| Crystal | Symmetry | Theory | Remark | Result |
|---|---|---|---|---|
| Ti₂RhIn | P4/mmm, tetragonal | r²SCAN | - | heat of formation -0.5 eV/atom |
| Nb₆VFe | I4/mmm, tetragonal | r²SCAN | - | average atomic basin volume of niobium from Bader analysis 17.3 Å³; average atomic basin volume of vanadium from Bader analysis 13.3 Å³; average atomic basin volume of iron from Bader analysis 16.1 Å³ |
| Ca₃Ir₈B₆ | Fmmm, orthorhombic | r²SCAN | - | Re(ε) at 633 nm 4.9; absorptive part ε_2 of the complex permittivity for 633 nm light 20 |
| Pd₄Cu₃Al₂ | P3̄m1, trigonal | r²SCAN | - | ρλ along the worst axis 30.2 ×10⁻¹⁶ Ω m² |
| MgCoRuSi | F4̄3m, cubic | r²SCAN | - | elastic shear modulus 103 GPa; Young's modulus of elasticity 257 GPa; Poisson ratio 0.25; crystallographic density D_x 7.15 g cm⁻³; bulk modulus 171 GPa; universal elastic anisotropy index 0.01 |
| LaBiScO₂ | Cmcm, orthorhombic | r²SCAN | - | Re(ε) at 633 nm 3.6; absorptive part ε_2 of the complex permittivity for 633 nm light 1.7 |
| Li₂BaSrH₆ | Fm3̄m, cubic | r²SCAN | - | electric field gradient V_zz at Li 0.00 ×10²¹ V/m²; electric field gradient V_zz at Ba 0.00 ×10²¹ V/m²; electric field gradient V_zz at Sr 0.00 ×10²¹ V/m²; electric field gradient V_zz at H 0.137 ×10²¹ V/m²; H quadrupolar asymmetry parameter η_Q 0.43; H quadrupolar coupling magnitude 0.0094 MHz |
| Mg₂NiSn₂ | C2/m, monoclinic | r²SCAN | - | reflectance trough wavelength 720 nm; reflectance at the dip 52 % |
| ZrV₂P | Cmcm, orthorhombic | r²SCAN | - | ρλ along the worst axis 22.7 ×10⁻¹⁶ Ω m² |
| NpAs₂ | P4/nmm, tetragonal | r²SCAN | - | plasma frequency 4.11 eV; RMS Fermi velocity 6.22 ×10⁵ m/s; ρ_0 × λ 21.0 ×10⁻¹⁶ Ω m²; ħω_p,min 0.98 eV; largest principal value of ω_p 4.99 eV; product of bulk resistivity and mean free path (ρ_0λ) along the optimal axis 14.6 ×10⁻¹⁶ Ω m² |
| Y₂Ir₅InSi₂ | P4/mbm, tetragonal | r²SCAN | - | absorptive part of the interband relative permittivity at 3 eV 11; absorptive part of the interband relative permittivity at 5 eV 9.2 |
| ZrNbAlC | P6₃mc, hexagonal | r²SCAN | - | minimum Nb–C interatomic distance 2.20 Å; minimum Zr–C interatomic distance 2.28 Å; minimum Nb–Al interatomic distance 2.89 Å |
| Rh2O3(II)-type In₂O₃ | - | r²SCAN | - | hole eff. mass (c direction) 4.4 m_e; effective hole mass parallel to a 4.4 m_e; b-axis hole mass m_h,b 5.5 m_e |
| YbCuAl | P6̄2m, hexagonal | r²SCAN | - | reflectance trough wavelength 420 nm; reflectance at the dip 46 % |
| GaAlN₂ | P3m1, trigonal | r2SCAN with spin–orbit coupling | - | SOC-induced valence-band spin splitting 0.00 meV; magnitude of the conduction-band spin splitting 0.00 meV |
| C₁₂H₁₅ClO₃S | C2, monoclinic | r2SCAN+rVV10 | - | average electron effective mass 1.90 m_e |
| ZrTiMoCu | F4̄3m, cubic | r²SCAN | - | V/N 16 A^3/atom |
| Li₂TiSe₃ | C2/m, monoclinic | r²SCAN | - | energy separation between the two highest valence bands 0.00 eV |
| Ca₅Ni₂Sb | I4/mcm, tetragonal | r²SCAN | - | density of states at the Fermi energy including spin-orbit interaction 0.51 per eV per atom |
| SrAg₈Te₆ | R3̄, rhombohedral | r2SCAN+rVV10 | - | average atomic basin volume of silver from Bader analysis 20.0 Å³; average atomic basin volume of strontium from Bader analysis 19.6 Å³; average atomic basin volume of tellurium from Bader analysis 36.5 Å³ |
| LaPd6Zn | P4/mmm | r²SCAN | - | average net Bader charge per La atom 1.48 e; average net Bader charge per Pd atom -0.34 e; average net Bader charge per Zn atom 0.55 e |
| Rh₂CrAl | P4/mmm, tetragonal | r2SCAN with spin–orbit coupling | - | MCA constant -0.72 MJ/m³; magnetic anisotropy energy (MAE) -0.24 meV per magnetic atom |
| Mg₆AuGa₂ | Immm, orthorhombic | r²SCAN | - | absorptive part of the interband relative permittivity at 0.5 eV 122; absorptive part of the interband relative permittivity at 0.75 eV 73; absorptive part of the interband relative permittivity at 1 eV 41; absorptive part of the interband relative permittivity at 1.25 eV 27; absorptive part of the interband relative permittivity at 1.5 eV 17; absorptive part of the interband relative permittivity at 2 eV 6.2 |
| RbLi4Ag3F12 | Im-3 | r²SCAN | - | Curie point 2.6 K; MFA critical temperature T_c 3.1 K; Θ_CW 3.1 K; energy width of the spin-wave spectrum 3.3 meV |
| La₃GaI₃ | I4₁32, cubic | r2SCAN+rVV10 | metallic, and in good metals electrons carry most of the heat | Pugh's ratio B/G 1.75; speed of sound (longitudinal) 3.17 km s⁻¹; transverse elastic wave velocity v_t 1.81 km s⁻¹; average speed of sound 2.01 km s⁻¹; θ_Debye 180 K; κ_L,min 0.34 W/mK |
| CaLaGa₃ | Cmcm, orthorhombic | r²SCAN | - | partial DOS of Ca 3d states at E_F per eV and Ca atom 0.40; partial DOS of La 5d states at E_F per eV and La atom 0.86; partial DOS of La 4f states at E_F per eV and La atom 0.067; partial DOS of Ga 4s states at E_F per eV and Ga atom 0.012; partial DOS of Ga 4p states at E_F per eV and Ga atom 0.37 |
| C₁₂H₁₂CdI₂N₆ | P1̄, triclinic | r2SCAN+rVV10 | - | elastic shear modulus 6.2 GPa; Young's modulus of elasticity 16.5 GPa; Poisson ratio 0.33; crystallographic density D_x 2.58 g cm⁻³; bulk modulus 13.5 GPa; universal elastic anisotropy index 7.7 |
| Zr₂Co | Immm, orthorhombic | r²SCAN | - | Re(ε) at 633 nm 2.5; absorptive part ε_2 of the complex permittivity for 633 nm light 26 |
| Ca₄Zn₂In | R3̄m, rhombohedral | r²SCAN | - | electric field gradient V_zz at Zn -0.83 ×10²¹ V/m²; Zn quadrupolar asymmetry parameter η_Q 0.00; Zn quadrupolar coupling magnitude 2.44 MHz; highest nuclear quadrupole resonance frequency of zinc 0.733 MHz; electric field gradient V_zz at In -0.66 ×10²¹ V/m²; In quadrupolar asymmetry parameter η_Q 0.00 |
| YSc4Hf | Amm2 | r²SCAN | - | heat of formation 0.1 eV/atom |
| PbNiCo₃O₈ | C2/m, monoclinic | r2SCAN+U shifted to the HSE06 gap | - | computed absorption onset relative to the band gap 0.72 eV; optical absorption edge at 10 μm⁻¹ (direct transitions only) 2.18 eV; optical absorption coefficient for vertical transitions at a wavelength of 589 nm 4.6 per μm; η_max of an ideal 0.5 μm thick solar cell (direct transitions only) 17.7 % |
| Nb₆SnTe | Pm3̄, cubic | r²SCAN | - | bare Drude plasma energy 2.28 eV; ħω of the lowest plasmon 20.61 eV; opaque-surface solar absorptance α_sol 39 %; luminous transmittance of a 10 nm thick film 14 %; average interband ε₂ between 800 and 2500 nm 50 |